crystal & case & functional & remark & Arrhenius activation energy for desorption of the gaseous product at 250 °C [eV] & log10 of the rate coefficient for desorption of the gaseous product in s⁻¹ at 250 °C \\
\hline
amorphous SiO2 with 4.1 OH per nm² & reaction C3H9OSi* + H* → C3H10OSi at a full inhibitor layer of hexamethyldisilazane (bound by SiMe3(NHSiMe3) + H* → SiC3H9* + SiC3H11N; 2.8 per nm²), 1.45 nm² cell & transition-state theory on rev-vdW-DF2//r²SCAN+rVV10 & r2SCAN+rVV10 missed its lab check on layers' densities and losses; one patch of a glass that a learned potential made; the slab has a lower form; with estimated vibrations & 0.51 & 12.5 \\
amorphous HfO2 with 6.7 OH per nm² & reaction O-H* + HfI4 → O-HfI3* + HI at a full inhibitor layer of bis(dimethylamino)dimethylsilane (bound by SiMe2(NMe2)2 + H* → SiC4H12N* + C2H7N; 1.7 per nm²), less one molecule per cell,, 1.19 nm² cell, gas at 10 Pa & transition-state theory on HSE06-D3(BJ)//r²SCAN+rVV10 & not checked against measurements; one patch of a glass that a learned potential made; other bonds change too; with estimated vibrations & 0.69 & 8.8 \\